Compound, Symmetry, Method, Net moment [μB/atom], lab value
orthorhombic lanthanum ferrite, -, r2SCAN, 0.00, "saturation moment per atom 0.0088 μB (orthorhombic perovskite, single crystal, in a saturating field, weak ferromagnetic moment of canted antiferromagnet)"
WSb2O6, C2/m, r2SCAN+rVV10, 0.00, -